Computed values

With PBE0-D3(BJ)/SMD//B3LYP-D4, we obtain for Si–Si bond cleavage in SiH2F-SiH3 (a cluster model of silicon) via acid hydrolysis with aqueous H3O⁺ (3 added explicit waters, c(etchant) = 1 mol/L, along the associative path) (remark: this method missed its lab check; the change with temperature is unreliable; probably too high, as the hydronium must stay beside the bond) a decadic logarithm of the Eyring–Polanyi rate per bond in s⁻¹ at 80 °C with etchant at 1 mol dm⁻³ of -10.9 and a decadic logarithm of the Eyring–Polanyi rate per bond in s⁻¹ at 160 °C with etchant at 1 mol dm⁻³ of -8.3.
With r2SCAN meta-GGA, we obtain for an extra O atom in amorphous Ni60Nb40 (mean over cells, without zero-point energy) (remark: not checked against measurements; a most stable site has a host atom moved to another place, and a lower one may have been missed; a learned potential made the glass) a solution energy per atom at the most stable site relative to triplet O2 gas of -3.61 eV.